[hybrid DFT (HSE06)] SiTe (silicon monotelluride) [R-3m], Ni_Si defect, 1 in every 14 substituted: N(E) within ~0.4 eV of E_F = 0.236 states/eV per atom
[vdW-DF-C09] MnPt4Pd3 [I4/mmm], neutral O interstitial, 32-atom cell: N(E) within ~0.4 eV of E_F = 1.105 states/eV per atom, spin polarisation of the electronic states near the Fermi level = 15.61 %, net spin magnetization integrated over the cell = 17.35 Bohr magnetons, highest spin moment of any atom = 3.850 Bohr magnetons
[PBE0] MgCdTe2 [Pmm2], Bi substituting for Te (site 6 of 6), 16.7% Bi (remark: doubtful): calculated maximum gap around the Fermi energy = 0.283 eV, net spin magnetization integrated over the cell = 0.333 Bohr magnetons, highest spin moment of any atom = 0.169 Bohr magnetons
[DFT (PBEsol)] NiSc3Zn2 [Cmmm], (010) surface, thickness t = 13.7 Å (remark: doubtful): N(E) within ~0.2 eV of E_F = 0.789 states/eV per atom
[DFT (r2SCAN)] BaAu5 [P6/mmm], (10-10) surface, 8.0 Å film: specific surface energy = 1.03 J/m2
[DFT (PBEsol)] AlAu8 [C2/m], (100) surface, thickness t = 17.6 Å: mean nearest-neighbour (NN) spacing = 2.773 Å, geometric slab thickness excluding atomic radii = 15.93 Å, separation of the closest pair of atoms = 2.647 Å
[MS-B86bl] Ir5Pt [Cmmm], (010) surface, thickness t = 11.6 Å (remark: doubtful: it includes the strain energy of another functional's geometry): specific surface energy = 3.44 J/m2
[hybrid DFT (HSE06)] Al2O3 (aluminum oxide) [Pbcn], vanadium atom occupying an Al lattice site, V doping level: 12.5%: lattice constant a = 7.053 Å, b-axis lattice constant = 4.829 Å, lattice constant c = 4.969 Å, average bond length at the dopant site (6 nearest neighbors) = 2.010 Å, relative change in volume per atom = 2.268 %
[DFT (PBEsol)] Y2S3 (yttrium(III) sulfide) [Pnma], (010) surface, thickness t = 3.8 Å: E_vac − E_VBM = 6.51 eV
[r2SCAN+rVV10] HfIrO6Sr2 [C2/m], neutral Sr_i defect, relative to the pure elements, supercell of 30 atoms (remark: doubtful: it includes the strain energy of another functional's geometry): formation energy = 1.93 eV
[DFT (PBEsol)] Ga5InSr5 [P-6m2]: N(E) within ~0.4 eV of E_F = 0.559 states/eV per atom
[DFT (PBEsol)] GeTaTi [P31m], neutral V_Ge defect (9-fold site), relative to the pure elements, supercell of 27 atoms: formation energy = 3.10 eV
[HSE06+D3(BJ)] Hf3SSe7Sn [P3m1], neutral Sn_Hf defect (site 3 of 3), relative to the pure elements, supercell of 36 atoms (remark: doubtful: it includes the strain energy of another functional's geometry): formation energy = 3.73 eV
[vdW-DF-cx] Ge7Ir5 [I4mm], neutral Ir_Ge defect (site 3 of 3), supercell size: 36 atoms: N(E) within ~0.4 eV of E_F = 0.393 states/eV per atom
[DFT (PBEsol)] Li (lithium metal) [Immm], Ti_Li defect, 1 in every 48 substituted: lattice constant a = 3.029 Å, b-axis lattice constant = 3.039 Å, lattice constant c = 4.343 Å, average bond length at the dopant site (12 nearest neighbors) = 3.011 Å, relative change in volume per atom = -1.003 %
[DFT (PBEsol)] NiPTi2 [P21/m], (001) surface, thickness t = 12.9 Å: work function Φ = 3.08 eV
[PET-OMAD-S (machine-learned potential)] CaIr2SiGe [P4/nmm], neutral Ir-on-Ge antisite, 30-atom cell, from the pure elements: formation energy = 1.33 eV
[DFT (r2SCAN)] Ti4Ni2P3 [Amm2], neutral Ti vacancy (site 2 of 3), 36-atom cell: N(E) within ~0.4 eV of E_F = 0.609 states/eV per atom
[optB88-vdW] MoO11Ta2W [R3m]: E_f = -2.69 eV per atom
[DFT (PBEsol)] MgMoZr2 [P4/mmm], (110) surface, thickness t = 7.2 Å: work function Φ = 4.14 eV
[r2SCAN+rVV10] Bi2F8Fe [C2/m]: highest spin moment of any atom = 3.530 Bohr magnetons
[DFT (PBEsol)] AsO8Sc2V [I-4m2]: m_e* = 1.79 m_e
[PET-OMAD-S (machine-learned potential)] S2Se2VW [P1], neutral v_V defect (next to 1 S and 5 Se), relative to the pure elements, supercell of 24 atoms (remark: doubtful: it includes the strain energy of another functional's geometry): formation energy = 5.12 eV
[AM05] Co7Ni5 [Pmm2], neutral V_Co defect (site 5 of 5), 36-site supercell, μ_Co at the Co-rich limit (remark: doubtful: it includes the strain energy of another functional's geometry): formation energy = 2.49 eV